Computed values

inward diffusion of B at the Si-terminated hexagonal MoSi2(10-11) surface, 1.4 B atoms/nm², from its most stable site up to 2.15 Å deep to that 2.15 to 4.3 Å deep
functional: BEEF-vdW on rescaled rev-vdW-DF2 geometries
remark: not checked against measurements; the saddle leads to a state with a displaced host atom; not the effective barrier, as the route passes a lower minimum that would trap the atom
energy of the saddle point relative to the starting site, without zero-point energy: 1.41 eV